## tetragonal CaB2C2 (I4/mcm, no. 140)
r2SCAN results
calculated density: 2.70 g cm⁻³
decomposition energy (negative if stable): -68 meV atom⁻¹
cohesion energy: 6.36 eV per atom

## Sr3MgGeN4 (Pnna)
r2SCAN results
calculated density: 4.68 g cm⁻³
decomposition energy (negative if stable): -23 meV atom⁻¹
cohesion energy: 4.20 eV per atom

## orthorhombic DyZr3Ir2 (Pmc21, no. 26)
r2SCAN results
calculated density: 10.67 g cm⁻³
decomposition energy (negative if stable): 16 meV atom⁻¹
N(E_F): 0.81 per eV per atom

## orthorhombic Ba2CuSn3 (Fmmm, no. 69)
r2SCAN results
calculated density: 5.86 g cm⁻³
decomposition energy (negative if stable): 4 meV atom⁻¹
cohesion energy: 3.58 eV per atom
N(E_F): 0.20 per eV per atom

## orthorhombic Hf3Ta2B6 (Cmmm, no. 65)
r2SCAN results
calculated density: 12.72 g cm⁻³
decomposition energy (negative if stable): 11 meV atom⁻¹
cohesion energy: 7.45 eV per atom
N(E_F): 0.24 per eV per atom

## alpha-samarium metaborate
r2SCAN results
calculated density: 4.68 g cm⁻³
decomposition energy (negative if stable): 17 meV atom⁻¹

## Zr3Tc2Pd (P-3m1)
r2SCAN results
calculated density: 8.93 g cm⁻³
decomposition energy (negative if stable): 55 meV atom⁻¹
cohesion energy: 6.14 eV per atom
N(E_F): 0.57 per eV per atom

## monoclinic rubidium fluorosulfite (P21/m, no. 11)
rev-vdW-DF2 results
calculated density: 2.94 g cm⁻³
decomposition energy (negative if stable): 10 meV atom⁻¹

## YInTe3 (Ama2)
r2SCAN results
calculated density: 4.88 g cm⁻³
decomposition energy (negative if stable): 27 meV atom⁻¹
cohesion energy: 3.72 eV per atom

## Tl2Cu2SnS4 (Ibam)
r2SCAN results
calculated density: 6.28 g cm⁻³
decomposition energy (negative if stable): 35 meV atom⁻¹
cohesion energy: 3.42 eV per atom

## LaCo2B2 (I4/mmm)
r2SCAN results
calculated density: 7.02 g cm⁻³
decomposition energy (negative if stable): -55 meV atom⁻¹
cohesion energy: 5.57 eV per atom
N(E_F): 0.40 per eV per atom

## orthorhombic CaSi6N8 (Imm2, no. 44)
r2SCAN results
calculated density: 3.03 g cm⁻³
decomposition energy (negative if stable): 43 meV atom⁻¹
cohesion energy: 5.82 eV per atom

## SrGa4Se7 (Pmn21)
r²SCAN+rVV10 results
calculated density: 4.87 g cm⁻³
decomposition energy (negative if stable): 40 meV atom⁻¹
cohesion energy: 3.70 eV per atom

## Ti4NbIn3 (I4/mmm)
r2SCAN results
calculated density: 7.08 g cm⁻³
decomposition energy (negative if stable): 6 meV atom⁻¹
cohesion energy: 4.28 eV per atom
N(E_F): 0.48 per eV per atom

## tetragonal NaCuGe (I4/mmm, no. 139)
r2SCAN results
calculated density: 4.56 g cm⁻³
decomposition energy (negative if stable): 11 meV atom⁻¹
cohesion energy: 3.08 eV per atom
N(E_F): 0.16 per eV per atom

## monoclinic LaNi2B2 (C2/c, no. 15)
r2SCAN results
calculated density: 7.03 g cm⁻³
decomposition energy (negative if stable): 21 meV atom⁻¹
cohesion energy: 5.60 eV per atom
N(E_F): 0.47 per eV per atom